Calculated properties

1. adsorbed layer of I atoms on Co/Si-terminated CoSi2(110), surface cell area 1.21 nm²: harmonic free energies on rev-vdW-DF2 (remark: not checked against measurements; rough, and ignores reactions; a lower bound, as no denser layer was counted) equilibrium adsorbate coverage at 200 °C, p(I2) = 10 Pa 7.4 per nm², equilibrium adsorbate coverage at 300 °C, p(I2) = 10 Pa 7.4 per nm²
2. CsCl-type RuSi(110) slab with Ru/Si termination and a PF3 adsorbate layer, surface cell area 0.97 nm²: harmonic free energies on optB88-vdW//rev-vdW-DF2 (remark: not checked against measurements; rough, and ignores reactions) equilibrium adsorbate coverage at 200 °C, p(PF3) = 10 Pa 4.1 per nm², equilibrium adsorbate coverage at 300 °C, p(PF3) = 10 Pa 2.1 per nm², equilibrium adsorbate coverage at 400 °C, p(PF3) = 10 Pa 0.0 per nm²
3. an adlayer of atomic Zn on Ru(0001), 1.02 nm² cell: harmonic free energies on RPBE//rev-vdW-DF2 (remark: not checked against measurements; rough, and ignores reactions; a lower bound, as no denser layer was counted) equilibrium coverage (200 °C, under 10 Pa of Zn) 15.7 per nm², equilibrium coverage (300 °C, under 10 Pa of Zn) 15.7 per nm², equilibrium coverage (400 °C, under 10 Pa of Zn) 15.7 per nm²
4. Zn adlayer on the Co(0001) surface, surface cell area 0.85 nm²: harmonic free energies on optB88-vdW//rev-vdW-DF2 (remark: not checked against measurements; rough, and ignores reactions; a lower bound, as no denser layer was counted) equilibrium coverage (200 °C, under 10 Pa of Zn) 18.8 per nm², equilibrium coverage (300 °C, under 10 Pa of Zn) 18.8 per nm²
5. layer of O adatoms on the Si-terminated HfSi(210) surface (b < c < a setting), surface cell area 1.07 nm²: harmonic free energies on RPBE//rev-vdW-DF2 (remark: not checked against measurements; rough, and ignores reactions; a lower bound, as no denser layer was counted) equilibrium adsorbate coverage at 200 °C, p(O2) = 10 Pa 15.0 per nm², equilibrium adsorbate coverage at 300 °C, p(O2) = 10 Pa 15.0 per nm², equilibrium adsorbate coverage at 400 °C, p(O2) = 10 Pa 15.0 per nm²
6. overlayer of NH3 on Al-terminated Al3Ta(110), surface cell area 1.4 nm²: harmonic free energies on rev-vdW-DF2 (remark: not checked against measurements; rough, and ignores reactions) equilibrium adsorbate coverage at 200 °C, p(NH3) = 10 Pa 0.0 per nm², equilibrium adsorbate coverage at 300 °C, p(NH3) = 10 Pa 0.0 per nm², equilibrium adsorbate coverage at 400 °C, p(NH3) = 10 Pa 0.0 per nm²
7. Cl-covered Mo5Si3(110) surface with Si termination (atomic Cl adlayer), surface cell area 1.01 nm²: harmonic free energies on rev-vdW-DF2 (remark: not checked against measurements; rough, and ignores reactions) equilibrium adsorbate coverage at 200 °C, p(Cl2) = 10 Pa 9.0 per nm², equilibrium adsorbate coverage at 300 °C, p(Cl2) = 10 Pa 9.0 per nm², equilibrium adsorbate coverage at 400 °C, p(Cl2) = 10 Pa 7.0 per nm²
8. PF3 adlayer on the Ir(111) surface, surface cell area 1.03 nm²: harmonic free energies on rev-vdW-DF2 (remark: rough, and ignores reactions) equilibrium adsorbate coverage at 200 °C, p(PF3) = 10 Pa 3.9 per nm², equilibrium adsorbate coverage at 300 °C, p(PF3) = 10 Pa 3.9 per nm², equilibrium adsorbate coverage at 400 °C, p(PF3) = 10 Pa 3.9 per nm²
9. overlayer of NH3 on the TiSi2(131) slab terminated by both Si and Ti atoms (Strukturbericht C54, bulk axes a < b < c), surface cell area 1.11 nm²: harmonic free energies on optB88-vdW//rev-vdW-DF2 (remark: not checked against measurements; rough, and ignores reactions) equilibrium adsorbate coverage at 200 °C, p(NH3) = 10 Pa 0.9 per nm², equilibrium adsorbate coverage at 300 °C, p(NH3) = 10 Pa 0.9 per nm², equilibrium adsorbate coverage at 400 °C, p(NH3) = 10 Pa 0.0 per nm²
10. overlayer of NH3 on Al-terminated RuAl(100), surface cell area 1.07 nm²: harmonic free energies on optB88-vdW//rev-vdW-DF2 (remark: not checked against measurements; rough, and ignores reactions) equilibrium adsorbate coverage at 200 °C, p(NH3) = 10 Pa 0.0 per nm², equilibrium adsorbate coverage at 300 °C, p(NH3) = 10 Pa 0.0 per nm², equilibrium adsorbate coverage at 400 °C, p(NH3) = 10 Pa 0.0 per nm²
11. overlayer of NH3 on Al-terminated Al3Ti(110), surface cell area 1.4 nm²: harmonic free energies on r²SCAN+rVV10//rev-vdW-DF2 (remark: not checked against measurements; rough, and ignores reactions) equilibrium adsorbate coverage at 200 °C, p(NH3) = 10 Pa 0.0 per nm², equilibrium adsorbate coverage at 300 °C, p(NH3) = 10 Pa 0.0 per nm², equilibrium adsorbate coverage at 400 °C, p(NH3) = 10 Pa 0.0 per nm²
12. NH3 on TiN(100) with mixed N/Ti termination, surface cell area 1.07 nm²: harmonic free energies on r²SCAN+rVV10//rev-vdW-DF2 (remark: not checked against measurements; rough, and ignores reactions) equilibrium adsorbate coverage at 200 °C, p(NH3) = 10 Pa 0.0 per nm², equilibrium adsorbate coverage at 300 °C, p(NH3) = 10 Pa 0.0 per nm², equilibrium adsorbate coverage at 400 °C, p(NH3) = 10 Pa 0.0 per nm²
13. atomic Br(ads) layer on ZrSi2(021) (Si-term., c < a < b), surface cell area 0.92 nm²: harmonic free energies on RPBE//rev-vdW-DF2 (remark: not checked against measurements; rough, and ignores reactions) equilibrium adsorbate coverage at 200 °C, p(Br2) = 10 Pa 6.6 per nm², equilibrium adsorbate coverage at 300 °C, p(Br2) = 10 Pa 6.6 per nm², equilibrium adsorbate coverage at 400 °C, p(Br2) = 10 Pa 6.6 per nm²
14. adsorbed layer of F atoms on Hf/N-terminated HfN(100), surface cell area 1.03 nm²: harmonic free energies on r²SCAN+rVV10//rev-vdW-DF2 (remark: not checked against measurements; rough, and ignores reactions; a lower bound, as no denser layer was counted) equilibrium adsorbate coverage at 200 °C, p(F2) = 10 Pa 19.5 per nm², equilibrium adsorbate coverage at 300 °C, p(F2) = 10 Pa 19.5 per nm², equilibrium adsorbate coverage at 400 °C, p(F2) = 10 Pa 19.5 per nm²
15. an adlayer of NH3 on Pt(111), 1.29 nm² cell: harmonic free energies on rev-vdW-DF2 (remark: rough, and ignores reactions) equilibrium adsorbate coverage at 200 °C, p(NH3) = 10 Pa 0.8 per nm², equilibrium adsorbate coverage at 300 °C, p(NH3) = 10 Pa 0.0 per nm², equilibrium adsorbate coverage at 400 °C, p(NH3) = 10 Pa 0.0 per nm²
16. adsorbed layer of atomic fluorine on MoSi2(110) (tetragonal phase, Mo/Si-terminated), surface cell area 1.25 nm²: harmonic free energies on optB88-vdW//rev-vdW-DF2 (remark: not checked against measurements; rough, and ignores reactions; a lower bound, as no denser layer was counted) equilibrium adsorbate coverage at 200 °C, p(F2) = 10 Pa 16.8 per nm², equilibrium adsorbate coverage at 300 °C, p(F2) = 10 Pa 16.8 per nm², equilibrium adsorbate coverage at 400 °C, p(F2) = 10 Pa 16.8 per nm²
17. NH3 on NiAl(110) with mixed Al/Ni termination, surface cell area 0.94 nm²: harmonic free energies on rev-vdW-DF2 (remark: not checked against measurements; rough, and ignores reactions) equilibrium adsorbate coverage at 200 °C, p(NH3) = 10 Pa 0.0 per nm², equilibrium adsorbate coverage at 300 °C, p(NH3) = 10 Pa 0.0 per nm², equilibrium adsorbate coverage at 400 °C, p(NH3) = 10 Pa 0.0 per nm²
18. NH3* adlayer on Sc–Si-terminated ScSi(010) (axis lengths c < a < b), surface cell area 1.16 nm²: harmonic free energies on optB88-vdW//rev-vdW-DF2 (remark: not checked against measurements; rough, and ignores reactions) equilibrium adsorbate coverage at 200 °C, p(NH3) = 10 Pa 0.9 per nm², equilibrium adsorbate coverage at 300 °C, p(NH3) = 10 Pa 0.0 per nm², equilibrium adsorbate coverage at 400 °C, p(NH3) = 10 Pa 0.0 per nm²
19. adlayer of atomic H on Al/Cu-terminated θ-CuAl2(101), surface cell area 1.41 nm²: harmonic free energies on r²SCAN+rVV10//rev-vdW-DF2 (remark: not checked against measurements; rough, and ignores reactions) equilibrium adsorbate coverage at 200 °C, p(H2) = 10 Pa 0.0 per nm², equilibrium adsorbate coverage at 300 °C, p(H2) = 10 Pa 0.0 per nm², equilibrium adsorbate coverage at 400 °C, p(H2) = 10 Pa 0.0 per nm²
20. overlayer of PF3 on Si-terminated Mo3Si(110), surface cell area 1.35 nm²: harmonic free energies on RPBE//rev-vdW-DF2 (remark: not checked against measurements; rough, and ignores reactions) equilibrium adsorbate coverage at 200 °C, p(PF3) = 10 Pa 0.0 per nm², equilibrium adsorbate coverage at 300 °C, p(PF3) = 10 Pa 0.0 per nm², equilibrium adsorbate coverage at 400 °C, p(PF3) = 10 Pa 0.0 per nm²
21. adsorbed layer of F atoms on Si/Ti-terminated Ti5Si3(0001), surface cell area 1.44 nm²: harmonic free energies on r²SCAN+rVV10//rev-vdW-DF2 (remark: not checked against measurements; rough, and ignores reactions; a lower bound, as no denser layer was counted) equilibrium adsorbate coverage at 200 °C, p(F2) = 10 Pa 18.1 per nm², equilibrium adsorbate coverage at 300 °C, p(F2) = 10 Pa 18.1 per nm², equilibrium adsorbate coverage at 400 °C, p(F2) = 10 Pa 18.1 per nm²
22. NH3 on Ni-terminated delta-Ni2Si(100), cell setting b < a < c, surface cell area 1.05 nm²: harmonic free energies on optB88-vdW//rev-vdW-DF2 (remark: not checked against measurements; rough, and ignores reactions) equilibrium adsorbate coverage at 200 °C, p(NH3) = 10 Pa 1.0 per nm², equilibrium adsorbate coverage at 300 °C, p(NH3) = 10 Pa 0.0 per nm², equilibrium adsorbate coverage at 400 °C, p(NH3) = 10 Pa 0.0 per nm²
23. NH3 adlayer on the Mo(111) surface, surface cell area 1.2 nm²: harmonic free energies on RPBE//rev-vdW-DF2 (remark: rough, and ignores reactions) equilibrium adsorbate coverage at 200 °C, p(NH3) = 10 Pa 0.0 per nm², equilibrium adsorbate coverage at 300 °C, p(NH3) = 10 Pa 0.0 per nm², equilibrium adsorbate coverage at 400 °C, p(NH3) = 10 Pa 0.0 per nm²
24. an adlayer of NH3 on Cu(111), 0.9 nm² cell: harmonic free energies on optB88-vdW//rev-vdW-DF2 (remark: rough, and ignores reactions) equilibrium adsorbate coverage at 200 °C, p(NH3) = 10 Pa 0.0 per nm², equilibrium adsorbate coverage at 300 °C, p(NH3) = 10 Pa 0.0 per nm², equilibrium adsorbate coverage at 400 °C, p(NH3) = 10 Pa 0.0 per nm²